Relaxed structures from a DFT study of interstitial Cu at the In core of the perfect 60° dislocation in InP (F-43m)

They can include metastable forms and reference structures, such as a clean host or a free molecule. Learned potentials proposed many of the starting structures, and made any amorphous part.

The defect in the dipole's cell (CuIn288P288, charge -3), relaxed in r2SCAN:
577
Lattice="19.6787 -20.5315 -0.9592 23.5939 20.5315 0.4259 0 0 16.707" pbc="T T T"
P 25.793 -0.424 -0.262
In 28.134 0.56 -0.261
In 19.05 -2.971 -0.052
P 16.707 -3.882 0.047
P 23.947 -3.82 -0.038
In 26.369 -2.943 -0.012
P 21.713 -7.243 0.133
In 24.121 -6.381 0.106
P 31.577 -3.519 0.117
P 21.518 -17.522 0.203
In 23.972 -16.647 0.201
P 24.136 -14.079 0.225
In 26.581 -13.24 0.235
P 26.641 -10.655 0.201
In 21.772 -9.804 0.205
In 29.076 -9.769 0.229
P 29.089 -7.163 0.157
In 16.898 -6.423 0.212
In 31.514 -6.16 0.212
P 11.422 -0.635 0.243
In 16.78 -16.685 0.256
P 16.939 -14.128 0.33
In 19.33 -13.239 0.259
P 19.374 -10.68 0.262
In 31.663 0.593 0.254
In 14.606 -9.865 0.395
P 14.544 -7.331 0.408
In 34.212 -2.799 0.383
P 12.231 -10.736 0.53
In 12.062 -3.09 0.453
In 37.473 0.43 0.549
In 9.821 -6.623 0.64
P 42.181 -0.464 0.554
P 35.016 -0.335 0.565
P 37.986 2.956 0.749
P 7.406 -7.334 0.765
P 9.802 -4.132 0.799
In 5.357 -2.928 0.927
In 33.39 4.013 0.913
In 35.828 7.268 0.881
P 33.415 6.535 0.991
P 6.052 -0.443 1.135
In 1.342 0.473 1.089
P 31.072 3.067 1.073
In 31.009 10.675 1.108
In 8.579 0.39 1.164
P 9.214 2.907 1.198
In 28.646 7.366 1.217
P 28.604 9.895 1.228
In 11.794 3.622 1.29
P 11.77 6.269 1.268
P 26.292 6.436 1.335
In 14.184 7.231 1.337
P 14.201 9.844 1.271
In 16.64 10.691 1.332
In 23.879 10.698 1.318
P 16.722 13.269 1.322
P 23.946 13.257 1.343
In 26.34 14.158 1.3
In 26.445 3.883 1.421
P 19.108 6.395 1.402
In 21.516 7.255 1.394
P 21.479 9.819 1.351
In 19.167 14.107 1.359
P 19.404 16.665 1.41
P 26.545 16.709 1.387
In 21.857 17.555 1.421
P 14.918 -0.554 1.484
P 16.851 2.961 1.466
P 24.09 2.972 1.518
In 19.262 3.829 1.504
In 17.259 0.408 1.657
P 22.142 -0.456 1.756
In 24.512 0.437 1.769
P 29.341 -0.334 1.906
In 22.665 -2.979 2.024
P 20.278 -3.846 2.056
P 27.697 -3.773 2.105
In 15.497 -3.008 2.117
P 25.373 -7.23 2.205
In 20.48 -6.398 2.214
In 27.797 -6.341 2.23
In 30.145 -2.784 2.163
P 17.929 -17.563 2.334
In 20.342 -16.656 2.295
P 20.516 -14.096 2.342
In 22.931 -13.224 2.313
P 22.986 -10.658 2.294
P 30.274 -10.704 2.33
In 25.409 -9.8 2.282
P 18.101 -7.281 2.299
P 32.723 -7.134 2.319
In 15.768 -13.262 2.429
In 18.171 -9.831 2.354
In 35.196 -6.349 2.44
P 15.792 -10.715 2.471
In 13.351 -6.496 2.509
P 13.219 -3.972 2.519
P 35.394 -3.781 2.468
In 37.905 -2.968 2.539
In 11.03 -9.937 2.635
P 38.615 -0.477 2.624
In 41.041 0.432 2.639
P 11.006 -7.422 2.709
Cu 31.365 0.164 2.73
In 33.856 0.596 2.742
In 6.281 -6.444 2.872
In 8.774 -3.176 2.916
In 36.864 3.859 2.853
P 6.372 -3.906 2.997
P 34.479 3.093 2.986
P 36.982 6.404 2.953
In 32.223 7.325 3.102
P 2.473 -0.421 3.173
In 4.933 0.471 3.218
P 5.482 3.004 3.247
In 29.959 3.916 3.206
P 29.848 6.471 3.244
P 32.203 9.852 3.174
P 9.527 -0.733 3.284
In 7.99 3.809 3.28
P 8.103 6.395 3.287
In 10.567 7.21 3.342
In 27.439 10.728 3.331
In 13 10.781 3.343
In 13.557 0.262 3.447
P 13.134 2.847 3.402
P 15.444 6.38 3.442
In 25.108 7.283 3.427
P 17.855 9.818 3.425
P 25.057 9.838 3.403
In 20.276 10.675 3.438
P 20.359 13.239 3.445
P 27.474 13.27 3.378
In 22.774 14.121 3.438
P 27.627 2.986 3.502
In 15.55 3.792 3.522
P 22.724 6.401 3.489
In 17.87 7.243 3.479
P 23.01 16.678 3.503
In 25.429 17.6 3.485
P 20.507 2.972 3.615
In 22.894 3.842 3.596
P 18.536 -0.453 3.788
In 20.913 0.429 3.816
P 25.671 -0.479 3.905
In 28.009 0.454 3.899
P 23.925 -3.847 4.137
In 19.049 -2.972 4.124
P 16.707 -3.883 4.224
In 26.343 -2.975 4.152
P 21.701 -7.256 4.309
P 29.092 -7.169 4.332
In 24.109 -6.401 4.281
P 31.596 -3.536 4.295
P 21.518 -17.522 4.376
In 16.77 -16.69 4.429
In 23.972 -16.648 4.376
P 24.135 -14.08 4.401
In 19.324 -13.245 4.435
In 26.581 -13.241 4.411
P 19.367 -10.687 4.438
P 26.641 -10.657 4.377
In 21.765 -9.814 4.381
In 29.076 -9.773 4.405
In 16.897 -6.424 4.387
In 31.52 -6.169 4.39
P 11.421 -0.64 4.42
P 16.934 -14.132 4.506
In 14.606 -9.865 4.571
P 14.544 -7.331 4.584
In 12.06 -3.095 4.628
In 34.242 -2.807 4.555
P 12.231 -10.734 4.707
P 42.183 -0.462 4.718
In 37.505 0.414 4.726
In 9.818 -6.63 4.815
P 35.084 -0.372 4.766
P 7.404 -7.346 4.939
P 37.978 2.948 4.927
P 9.8 -4.138 4.974
In 5.356 -2.927 5.103
In 33.409 4.022 5.114
In 35.828 7.273 5.057
P 33.418 6.544 5.177
P 6.051 -0.442 5.313
In 8.579 0.39 5.341
In 1.343 0.473 5.261
In 31.532 0.623 5.293
P 31.064 3.158 5.321
In 31.007 10.661 5.279
P 9.214 2.907 5.374
P 11.769 6.268 5.444
In 28.679 7.296 5.356
P 14.201 9.842 5.446
P 28.615 9.84 5.388
In 11.794 3.622 5.467
P 26.304 6.42 5.506
In 14.184 7.229 5.512
P 21.476 9.819 5.528
In 16.639 10.69 5.505
In 23.876 10.698 5.495
P 16.72 13.268 5.489
P 23.944 13.258 5.52
In 19.165 14.108 5.533
In 26.337 14.162 5.474
P 16.849 2.961 5.644
In 26.465 3.869 5.579
P 19.106 6.395 5.579
In 21.513 7.256 5.571
P 19.404 16.666 5.582
P 26.543 16.712 5.563
In 21.856 17.557 5.596
P 14.918 -0.553 5.66
P 24.105 2.966 5.695
In 19.26 3.829 5.683
In 17.259 0.409 5.833
P 22.138 -0.457 5.95
P 29.306 -0.378 5.997
In 24.509 0.429 5.974
P 20.275 -3.847 6.233
In 22.661 -2.982 6.199
P 27.678 -3.79 6.274
In 15.497 -3.007 6.293
In 30.118 -2.814 6.304
P 25.368 -7.237 6.381
In 20.478 -6.399 6.391
In 27.793 -6.355 6.402
P 17.934 -17.561 6.504
In 20.345 -16.655 6.469
P 20.516 -14.096 6.516
In 22.931 -13.225 6.489
P 22.984 -10.661 6.471
P 30.273 -10.708 6.507
In 18.171 -9.83 6.531
In 25.407 -9.805 6.458
P 18.1 -7.28 6.476
P 32.726 -7.146 6.497
In 15.77 -13.259 6.605
P 15.793 -10.713 6.647
In 35.201 -6.37 6.617
P 35.403 -3.808 6.644
In 13.353 -6.493 6.686
P 13.219 -3.97 6.696
In 37.909 -2.979 6.718
In 11.034 -9.932 6.812
P 38.658 -0.496 6.791
In 41.072 0.432 6.815
P 11.007 -7.418 6.885
In 33.828 0.581 6.874
In 6.281 -6.445 7.043
In 36.868 3.868 7.03
In 8.775 -3.176 7.091
P 36.985 6.411 7.129
P 6.373 -3.907 7.171
P 34.495 3.075 7.177
In 32.233 7.339 7.285
P 2.467 -0.419 7.351
In 4.929 0.471 7.395
P 5.481 3.004 7.423
In 29.95 3.959 7.443
P 29.853 6.502 7.448
P 32.205 9.864 7.353
P 9.528 -0.732 7.46
In 7.989 3.808 7.457
P 8.102 6.393 7.464
In 10.565 7.207 7.519
In 27.443 10.718 7.478
In 13 10.772 7.521
P 27.476 13.263 7.542
In 13.558 0.264 7.624
P 13.134 2.848 7.58
P 15.444 6.381 7.619
In 25.114 7.275 7.595
P 17.853 9.819 7.601
P 25.06 9.832 7.573
In 20.274 10.677 7.615
P 20.356 13.241 7.621
In 22.771 14.124 7.614
P 27.632 3.007 7.689
In 15.55 3.793 7.699
P 22.726 6.402 7.661
In 17.869 7.245 7.656
P 23.009 16.681 7.679
In 25.427 17.602 7.661
P 20.511 2.975 7.791
In 22.901 3.844 7.767
P 18.529 -0.453 7.968
In 20.903 0.43 7.999
In 28.127 0.503 8.044
P 25.771 -0.444 8.083
P 23.932 -3.834 8.313
In 19.048 -2.971 8.301
In 26.35 -2.961 8.325
P 16.706 -3.882 8.401
P 21.707 -7.249 8.486
P 29.088 -7.171 8.508
In 24.114 -6.392 8.456
P 31.581 -3.541 8.455
P 21.519 -17.521 8.552
In 16.784 -16.687 8.603
In 23.973 -16.648 8.553
P 24.135 -14.08 8.578
In 19.33 -13.241 8.611
In 26.58 -13.242 8.588
P 19.371 -10.683 8.614
P 26.64 -10.658 8.554
In 21.769 -9.809 8.557
In 29.076 -9.777 8.582
In 16.898 -6.422 8.564
In 31.517 -6.179 8.559
P 11.421 -0.636 8.596
P 16.94 -14.129 8.681
In 14.608 -9.863 8.747
In 34.226 -2.867 8.723
P 14.544 -7.329 8.761
In 12.062 -3.091 8.805
P 35.108 -0.427 8.839
P 12.233 -10.731 8.884
P 42.184 -0.462 8.907
In 37.54 0.416 8.865
In 9.821 -6.624 8.991
P 7.405 -7.333 9.115
P 37.992 2.951 9.097
P 9.802 -4.132 9.151
In 35.83 7.275 9.232
In 5.357 -2.928 9.278
In 33.407 4.019 9.28
In 1.345 0.474 9.445
P 33.42 6.543 9.358
P 6.05 -0.442 9.489
In 8.578 0.39 9.516
In 28.652 7.352 9.525
In 31.007 10.677 9.454
P 9.213 2.907 9.551
P 31.057 3.172 9.566
In 11.793 3.622 9.644
P 11.768 6.268 9.622
P 14.201 9.841 9.626
P 28.606 9.883 9.56
In 26.34 14.157 9.642
P 26.3 6.421 9.682
In 14.184 7.228 9.691
In 21.516 7.257 9.745
P 21.479 9.82 9.703
In 16.64 10.686 9.685
In 23.879 10.699 9.665
P 16.722 13.263 9.673
P 23.945 13.258 9.693
In 19.166 14.105 9.713
P 26.544 16.709 9.736
P 14.919 -0.55 9.838
P 16.852 2.964 9.821
In 26.465 3.867 9.776
P 19.107 6.398 9.755
P 19.406 16.663 9.764
In 21.858 17.557 9.775
P 24.104 2.97 9.871
In 19.263 3.832 9.858
In 17.26 0.412 10.014
P 22.156 -0.451 10.117
In 24.53 0.435 10.127
P 29.32 -0.395 10.195
In 31.519 0.763 10.332
P 20.28 -3.842 10.41
P 27.682 -3.783 10.45
In 22.666 -2.977 10.377
In 15.499 -3.003 10.471
In 30.134 -2.845 10.491
In 20.349 -16.654 10.647
P 22.987 -10.657 10.647
In 25.409 -9.802 10.635
P 25.37 -7.231 10.558
In 20.483 -6.394 10.568
In 27.795 -6.351 10.578
P 17.938 -17.561 10.682
P 20.519 -14.094 10.694
In 22.933 -13.223 10.666
P 30.273 -10.706 10.686
In 18.178 -9.824 10.707
P 18.104 -7.275 10.653
P 32.721 -7.139 10.675
In 15.785 -13.249 10.781
P 15.799 -10.705 10.824
In 35.199 -6.373 10.797
P 35.398 -3.806 10.827
In 13.357 -6.487 10.863
P 13.222 -3.964 10.873
In 37.909 -2.977 10.894
In 11.04 -9.92 10.988
P 38.624 -0.483 10.975
In 41.054 0.435 10.995
In 34.164 0.613 10.965
P 11.011 -7.407 11.062
In 6.282 -6.44 11.222
In 36.91 3.89 11.205
P 6.373 -3.902 11.348
In 8.775 -3.174 11.268
P 36.999 6.428 11.305
P 34.53 3.126 11.35
P 2.469 -0.422 11.531
In 32.234 7.366 11.456
P 32.21 9.888 11.528
P 9.527 -0.73 11.637
In 4.93 0.47 11.573
P 5.48 3.004 11.601
In 7.989 3.808 11.634
In 29.924 4.092 11.633
P 8.102 6.394 11.642
P 29.83 6.605 11.621
In 10.566 7.208 11.697
P 25.059 9.839 11.749
In 27.437 10.736 11.66
In 12.999 10.775 11.699
P 27.474 13.277 11.72
In 13.557 0.266 11.8
P 13.134 2.85 11.756
P 15.445 6.382 11.796
P 22.726 6.402 11.837
In 17.87 7.245 11.834
In 25.111 7.285 11.768
P 17.856 9.82 11.781
In 20.278 10.676 11.792
P 20.36 13.24 11.8
In 22.776 14.122 11.79
In 25.43 17.597 11.837
P 27.652 3.005 11.869
In 15.551 3.794 11.875
In 22.9 3.844 11.945
P 23.011 16.679 11.857
P 20.512 2.976 11.967
P 18.543 -0.448 12.144
In 20.922 0.433 12.173
P 25.742 -0.452 12.257
In 28.091 0.479 12.27
P 23.935 -3.833 12.49
In 19.053 -2.967 12.479
In 26.354 -2.963 12.509
In 24.116 -6.39 12.635
P 16.711 -3.877 12.578
P 21.517 -17.522 12.732
In 23.971 -16.648 12.731
P 26.64 -10.654 12.732
In 21.771 -9.807 12.735
P 21.709 -7.247 12.663
P 29.088 -7.164 12.687
In 16.903 -6.417 12.742
In 31.516 -6.174 12.744
P 31.576 -3.53 12.65
In 16.798 -16.684 12.783
P 24.135 -14.079 12.755
In 19.334 -13.238 12.789
In 26.58 -13.24 12.766
P 19.373 -10.68 12.792
In 29.076 -9.772 12.761
P 11.421 -0.634 12.773
P 16.944 -14.126 12.859
In 14.615 -9.855 12.924
P 14.549 -7.322 12.938
In 34.217 -2.87 12.907
In 12.062 -3.088 12.983
P 12.24 -10.718 13.06
P 42.173 -0.46 13.085
P 35.111 -0.43 13.073
In 37.551 0.42 13.085
In 9.823 -6.621 13.17
P 7.407 -7.328 13.293
P 9.802 -4.129 13.329
P 38.006 2.955 13.275
In 35.842 7.291 13.409
In 5.357 -2.928 13.457
In 31.565 0.76 13.505
In 33.4 4.062 13.455
P 33.428 6.579 13.525
In 1.338 0.473 13.62
In 31.01 10.682 13.635
P 6.052 -0.442 13.667
In 8.579 0.39 13.694
P 9.214 2.907 13.728
P 31.034 3.278 13.72
In 28.637 7.385 13.722
P 28.601 9.91 13.745
In 11.794 3.622 13.821
P 11.77 6.269 13.799
P 14.201 9.844 13.803
In 23.88 10.699 13.845
In 26.341 14.159 13.825
In 26.463 3.881 13.938
P 19.108 6.397 13.932
P 26.294 6.434 13.857
In 14.184 7.23 13.868
In 21.516 7.257 13.921
P 21.48 9.82 13.88
In 16.641 10.69 13.864
P 16.721 13.269 13.855
P 23.947 13.258 13.872
In 19.167 14.107 13.889
P 19.403 16.666 13.941
P 26.545 16.71 13.916
P 14.919 -0.55 14.012
P 16.851 2.964 13.996
P 24.106 2.972 14.048
In 19.261 3.832 14.033
In 21.858 17.557 13.952
In 17.26 0.411 14.185
P 22.165 -0.447 14.3
In 24.542 0.44 14.322
P 29.385 -0.314 14.407
P 20.284 -3.84 14.587
P 27.691 -3.763 14.631
In 15.499 -3.003 14.647
In 22.671 -2.974 14.556
P 25.376 -7.223 14.736
In 20.485 -6.392 14.746
In 30.128 -2.783 14.681
In 20.347 -16.654 14.827
In 22.934 -13.221 14.844
P 22.989 -10.654 14.825
In 25.411 -9.795 14.813
P 18.106 -7.274 14.83
In 27.801 -6.335 14.759
P 17.935 -17.562 14.867
P 20.519 -14.094 14.873
P 30.274 -10.704 14.862
In 18.178 -9.823 14.885
P 32.722 -7.134 14.855
In 15.784 -13.248 14.959
P 15.8 -10.704 15.001
In 13.358 -6.486 15.04
In 35.197 -6.358 14.98
P 35.39 -3.79 15.018
P 13.221 -3.964 15.05
In 37.905 -2.977 15.073
In 33.996 0.652 15.12
In 11.043 -9.919 15.167
P 11.012 -7.407 15.24
P 38.624 -0.487 15.183
In 41.051 0.433 15.182
In 6.282 -6.441 15.402
In 8.775 -3.174 15.446
In 36.912 3.892 15.376
P 6.374 -3.903 15.527
P 34.53 3.133 15.499
P 36.998 6.43 15.481
In 32.237 7.368 15.636
P 2.468 -0.421 15.706
In 4.929 0.47 15.749
P 32.213 9.889 15.707
P 9.529 -0.731 15.814
P 5.481 3.004 15.778
In 7.989 3.809 15.811
In 29.93 4.116 15.822
P 8.102 6.395 15.818
P 29.829 6.627 15.805
P 13.135 2.849 15.933
In 10.566 7.209 15.873
P 25.058 9.838 15.93
In 27.436 10.736 15.854
In 13 10.779 15.876
P 27.474 13.277 15.905
In 13.559 0.264 15.977
P 27.641 3.06 16.047
P 15.445 6.381 15.973
P 22.724 6.403 16.015
In 17.871 7.245 16.01
In 25.109 7.283 15.951
P 17.856 9.82 15.958
In 20.278 10.676 15.969
P 20.36 13.24 15.976
In 22.776 14.122 15.968
P 23.011 16.678 16.033
In 25.43 17.598 16.016
P 20.508 2.975 16.141
In 15.551 3.794 16.052
In 22.896 3.846 16.118
P 18.531 -0.453 16.316
In 20.906 0.43 16.343
